First-principles data

clean (0001) surface of ruthenium, reaction Ru(EtCp)2 → C14H17Ru* + H* (by C-H scission; Ru(EtCp)2 = bis(ethylcyclopentadienyl)ruthenium) at a full inhibitor layer of trichloro(propyl)silane (bound by Si(nPr)Cl3 → SiC3H7Cl* + 2 Cl*; 1.3 per nm²), 1.57 nm² cell / optB88-vdW//r²SCAN+rVV10 (remark: not checked against measurements; from a constrained structure, not a true saddle; the inhibitors move aside, over an unknown barrier) / saddle-point energy relative to the isolated reactants -0.93 eV / reaction barrier from the adsorbed state 0.55 eV / change in transition-state energy on inhibition, inhibited minus uninhibited, most favourable site on each surface 0.75 eV
hydrogenated amorphous silicon carbide (SiC:H) with 42% H (modelled as Si40C44H60), reaction Si-Si + HCl → Si-Cl + H-Si of one molecule with one Si-Si bond, at one 2.39 Å bond picked as typical, with the attacked Si bonded to 1 H, 2 C and 1 Si, and the leaving Si to 2 C and 2 Si at angles of 95°, 115° and 130° to the bond / r²SCAN+rVV10 (remark: barely checked against measurements; the glass is a bond-switching model; probably about 0.2 eV too low, to judge by coupled cluster on molecules; the highest of 2 saddles) / E_TS (vs. free gas + empty glass) 2.31 eV / reaction barrier measured from the molecule's most stable state beside the bond 1.93 eV
bare (100) face of TiN, reaction HfCl4 → HfCl3* + Cl* at a full inhibitor layer of trimethoxy(propyl)silane (bound by Si(nPr)(OMe)3 → SiC5H13O2* + CH3O*; 1.7 per nm²), 1.78 nm² cell / optB88-vdW//r²SCAN+rVV10 (remark: not checked against measurements; from a constrained structure, not a true saddle) / saddle-point energy relative to the isolated reactants -1.48 eV / change in transition-state energy on inhibition, inhibited minus uninhibited, most favourable site on each surface 0.36 eV
amorphous ZrSiO₄ network, reaction Zr-O + H2O → Zr-OH + H-O of one molecule with one Zr-O bond, at one 2.07 Å bond picked for a low transition state, with the attacked Zr bonded to 5 O, and the leaving O to 3 Zr at angles of 99° and 155° to the bond / PBE0-D3(BJ) on r²SCAN+rVV10 geometries (remark: barely checked against measurements; a learned potential made the glass; other bonds change too; probably about 0.2 eV too low, to judge by coupled cluster on molecules; the search is unsure in glasses with a metal; the attacked bond doesn't fully break) / E_TS (vs. free gas + empty glass) -0.81 eV / reaction barrier measured from the molecule's most stable state beside the bond 0.46 eV
amorphous LaAlO₃ network, reaction La-O + NH3 → La-NH2 + H-O of one molecule with one La-O bond, at one 2.59 Å bond picked as typical, with the attacked La bonded to 7 O, and the leaving O to 1 Al and 3 La at angles of 92°, 99° and 102° to the bond / r²SCAN on r²SCAN+rVV10 geometries (remark: barely checked against measurements; a learned potential made the glass; other bonds change too; probably about 0.2 eV too low, to judge by coupled cluster on molecules; the search is unsure in glasses with a metal; a higher saddle may lie on the way) / E_TS (vs. free gas + empty glass) 2.18 eV / reaction barrier measured from the molecule's most stable state beside the bond 1.65 eV
amorphous Al₂O₃ with 7.2×10¹⁴ OH/cm², reaction Mo(cht)(CO)3 → Mo(cht)(CO)2* + CO (Mo(cht)(CO)3 = tricarbonyl(cycloheptatriene)molybdenum) at a full inhibitor layer of acetic acid (bound by AcOH + OH* → C2H3O2* + H2O; 5.4 per nm²), less one molecule per cell,, 1.11 nm² cell / ωB97M-V//r²SCAN+rVV10 (remark: not checked against measurements; a spectator ligand has slipped on or left its metal; one patch of a glass that a learned potential made; the reference layer relaxed to a lower form; the slab has a lower form) / saddle-point energy relative to the isolated reactants 1.44 eV / reaction barrier from the adsorbed state 2.42 eV / change in transition-state energy on inhibition, inhibited minus uninhibited, most favourable site on each surface 1.26 eV / reaction energy with the products still adsorbed, referenced to the separated reactants 1.30 eV / E(separated products) − E(separated reactants) 1.25 eV
SiOCH, modeled as methylated amorphous SiO₂ with 2.8 Si-CH₃ and 1.4 OH per nm², reaction O-[C3H9Si]* + RuCp2 → O-Ru(C5H5)* + [C3H9Si]C5H5 (RuCp2 = bis(cyclopentadienyl)ruthenium) at a full inhibitor layer of (dimethylamino)trimethylsilane (bound by SiMe3(NMe2) + H* → SiC3H9* + C2H7N; 0.7 per nm²), 1.45 nm² cell / ωB97M-V//r²SCAN+rVV10 (remark: not checked against measurements; a higher saddle may lie on the way; from a constrained structure, not a true saddle; one patch of a glass that a learned potential made; the slab may have a lower form) / saddle-point energy relative to the isolated reactants 3.01 eV / reaction barrier from the adsorbed state 3.70 eV
hydroxylated monoclinic ZrO2(-111), with 4.5 bridging OH per nm², reaction [C2H3O2]* + Ru(tmm)(CO)3 → [C2H3O2]Ru(tmm)(CO)2* + CO (Ru(tmm)(CO)3 = tricarbonyl(trimethylenemethane)ruthenium) at a full inhibitor layer of acetic acid (bound by AcOH + OH* → C2H3O2* + H2O; 4.5 per nm²), 1.33 nm² cell / ωB97M-V//r²SCAN+rVV10 (remark: not checked against measurements) / saddle-point energy relative to the isolated reactants 1.06 eV / reaction barrier from the adsorbed state 1.89 eV / reaction energy with the products still adsorbed, referenced to the separated reactants 0.54 eV / E(separated products) − E(separated reactants) 0.99 eV
amorphous Si2N2O, reaction Si-O + NH3 → Si-NH2 + H-O of one molecule with one Si-O bond, at one 1.61 Å bond picked as typical, with the attacked Si bonded to 3 O and 1 N, and the leaving O to 2 Si at an angle of 122° to the bond / rev-vdW-DF2 on r²SCAN+rVV10 geometries (remark: barely checked against measurements; a learned potential made the glass; probably about 0.2 eV too low, to judge by coupled cluster on molecules; the attacked bond doesn't fully break) / E_TS (vs. free gas + empty glass) 2.88 eV
amorphous CaMgSi2O6, reaction Ca-O + H2O → Ca-OH + H-O of one molecule with one Ca-O bond, lowest found in a search over such bonds / r²SCAN+rVV10 (remark: barely checked against measurements; a learned potential made the glass; probably about 0.2 eV too low, to judge by coupled cluster on molecules; the search is unsure in glasses with a metal; the molecule may have easier ways to react) / E_TS (vs. free gas + empty glass) -0.56 eV
clean (110) surface of tungsten, reaction MoF6 → MoF5* + F* at a full inhibitor layer of 3-hexyne (bound by hexyne → C6H9* + ½ H2; 3.4 per nm²), less one molecule per cell,, 1.48 nm² cell / optB88-vdW//r²SCAN+rVV10 (remark: not checked against measurements; an unconfirmed saddle) / saddle-point energy relative to the isolated reactants -2.80 eV / reaction barrier from the adsorbed state 0.15 eV / change in transition-state energy on inhibition, inhibited minus uninhibited, most favourable site on each surface -0.09 eV
Cu2O(100) with 5.6 bridging OH per nm² (a model of copper's native oxide), reaction Ru(tmm)(CO)3 → Ru(tmm)(CO)2* + CO (Ru(tmm)(CO)3 = tricarbonyl(trimethylenemethane)ruthenium) at a full inhibitor layer of acetylacetone (enol) (bound by Hacac + OH* → C5H7O2* + H2O; 2.8 per nm²), less one molecule per cell,, 1.43 nm² cell / rev-vdW-DF2//r²SCAN+rVV10 (remark: not checked against measurements; from a constrained structure, not a true saddle) / saddle-point energy relative to the isolated reactants 1.34 eV / reaction barrier from the adsorbed state 1.85 eV / change in transition-state energy on inhibition, inhibited minus uninhibited, most favourable site on each surface 0.42 eV
Si₃₆N₂₂C₂₈H₅₄ model of a-SiCN:H at 39 at% H, reaction Si-H + H2O → Si-OH + H2 of one molecule with one Si-H bond, at one 1.49 Å bond picked as typical, with the attacked Si bonded to 1 H, 1 N and 2 C, and the leaving H to 1 Si / r²SCAN+rVV10 (remark: barely checked against measurements; the glass is a bond-switching model; probably about 0.2 eV too low, to judge by coupled cluster on molecules) / E_TS (vs. free gas + empty glass) 1.46 eV / reaction barrier measured from the molecule's most stable state beside the bond 2.12 eV
(0001) surface of wurtzite CoO bearing 5.7 bridging OH groups per square nanometre, representing cobalt native oxide, reaction BuSH → SBu* + H* (by S-H scission; BuSH = butanethiol), 1.40 nm² cell / rev-vdW-DF2//r²SCAN+rVV10 (remark: r2SCAN+rVV10 missed its lab check on barriers; a lower path may exist; an unconfirmed saddle; this method nearly closes the oxide's gap) / saddle-point energy relative to the isolated reactants -0.75 eV
amorphous Si₃N₄, surface groups: 4.3 NH₂/nm² + 4.3 NH/nm², reaction [C4H11N]* + MoCl5 → [C4H11N]·MoCl5 at a full inhibitor layer of butylamine (bound by BuNH2 → C4H11N*; 1.7 per nm²), 1.16 nm² cell / optB88-vdW//r²SCAN+rVV10 (remark: not checked against measurements; an unconfirmed saddle; its edge-sharing tetrahedra may be unusually reactive; one patch of a glass that a learned potential made; the slab has a lower form) / saddle-point energy relative to the isolated reactants -1.11 eV / reaction barrier from the adsorbed state 1.21 eV
amorphous HfO₂ with 6.7×10¹⁴ OH/cm², reaction O-H* + HfCp2Cl2 → O-Hf(C5H5)Cl2* + CpH (HfCp2Cl2 = dichlorobis(cyclopentadienyl)hafnium) at a full inhibitor layer of aniline (bound by aniline + OH* → C6H6N* + H2O; 4.2 per nm²), 1.19 nm² cell / rev-vdW-DF2//r²SCAN+rVV10 (remark: not checked against measurements; from a constrained structure, not a true saddle; one patch of a glass that a learned potential made) / saddle-point energy relative to the isolated reactants 5.09 eV / reaction barrier from the adsorbed state 5.72 eV / change in transition-state energy on inhibition, inhibited minus uninhibited, most favourable site on each surface 5.51 eV
clean (110) surface of molybdenum, reaction Hf(NMe2)4 → Hf(NMe2)3* + NMe2* (Hf(NMe2)4 = tetrakis(dimethylamido)hafnium) at a full inhibitor layer of pyridine (bound by pyridine → C5H4N* + ½ H2; 4.6 per nm²), 1.54 nm² cell / r²SCAN+rVV10 (remark: not checked against measurements; a higher saddle may lie on the way) / saddle-point energy relative to the isolated reactants 3.01 eV / reaction barrier from the adsorbed state 3.71 eV / change in transition-state energy on inhibition, inhibited minus uninhibited, most favourable site on each surface 6.21 eV
clean (111) surface of copper, reaction Hf(NMe2)4 → C8H23HfN4* + H* (by C-H scission; Hf(NMe2)4 = tetrakis(dimethylamido)hafnium) at a full inhibitor layer of ethanol (bound by EtOH → C2H5O* + ½ H2; 4.7 per nm²), less one molecule per cell,, 1.48 nm² cell / optB88-vdW//r²SCAN+rVV10 (remark: not checked against measurements; from a constrained structure, not a true saddle; the inhibitors move aside, over an unknown barrier) / saddle-point energy relative to the isolated reactants 0.27 eV / reaction barrier from the adsorbed state 1.27 eV
Si₀.₅Ge₀.₅(100)-(2×1) slab with every dimer atom bonded to a single Cl, etch step (*Ge)GeCl3 + Cl(g) → *Ge• + GeCl4(g) (Cl• breaking the last Ge-Ge back bond; once the site has reacted with 2 Cl2), at a site where one Ge atom starts bonded to Cl at 2.17, Cl at 2.17, Cl at 2.18, Ge at 2.57 Å, 1.22 nm² cell / rev-vdW-DF2//r²SCAN+rVV10 (remark: r2SCAN+rVV10 missed its lab check on barriers; a lower path may exist; includes the strain of a crowded layer; one random arrangement of the alloy; semilocal DFT tends to lower or remove radicals' barriers; without the halogen atom's spin-orbit coupling) / ΔE_TS (relative to the separated reactants) -0.23 eV
Si(111) terminated with one H per outermost Si atom, etch step (*Si)GeCl3 + Cl(g) → *Si• + GeCl4(g) (Cl• breaking the last Ge-Si back bond, from the Ge side), 1.15 nm² cell / RPBE//r²SCAN+rVV10 (remark: r2SCAN+rVV10 missed its lab check on barriers; semilocal DFT tends to lower or remove radicals' barriers; the saddle covers only a later part of the step; without the halogen atom's spin-orbit coupling) / ΔE_TS (relative to the separated reactants) -0.29 eV
amorphous InGaZnO4 with 6.9 OH per nm², reaction [C6H6N]* + Hf(NMe2)4 → NMe2* + [C6H6N]Hf(NMe2)3 (Hf(NMe2)4 = tetrakis(dimethylamido)hafnium) at a full inhibitor layer of aniline (bound by aniline + OH* → C6H6N* + H2O; 4.3 per nm²), less one molecule per cell,, 1.16 nm² cell / HSE06-D3(BJ)//r²SCAN+rVV10 (remark: not checked against measurements; its electronic state is in doubt; may be too low, as electrons probably enter the slab's coarsely sampled conduction band; one patch of a glass that a learned potential made; the slab has a lower form) / saddle-point energy relative to the isolated reactants 2.08 eV / reaction barrier from the adsorbed state 3.05 eV
amorphous TiO2, reaction Ti-O + H2O → Ti-OH + H-O of one molecule with one Ti-O bond, at one 1.92 Å bond picked for a low transition state, with the attacked Ti bonded to 5 O, and the leaving O to 3 Ti at angles of 105° and 114° to the bond / rev-vdW-DF2 on r²SCAN+rVV10 geometries (remark: barely checked against measurements; a learned potential made the glass; other bonds change too; probably about 0.2 eV too low, to judge by coupled cluster on molecules; the search is unsure in glasses with a metal; the attacked bond doesn't fully break) / E_TS (vs. free gas + empty glass) -0.25 eV / reaction barrier measured from the molecule's most stable state beside the bond 0.61 eV
amorphous Sc₂O₃ network, reaction Sc-O + H2O → Sc-OH + H-O of one molecule with one Sc-O bond, at one 2.02 Å bond picked for a low transition state, with the attacked Sc bonded to 6 O, and the leaving O to 3 Sc at angles of 98° and 123° to the bond / r²SCAN on r²SCAN+rVV10 geometries (remark: barely checked against measurements; a learned potential made the glass; other bonds change too; probably about 0.2 eV too low, to judge by coupled cluster on molecules; the search is unsure in glasses with a metal; the attacked bond doesn't fully break) / E_TS (vs. free gas + empty glass) 0.13 eV / reaction barrier measured from the molecule's most stable state beside the bond 0.05 eV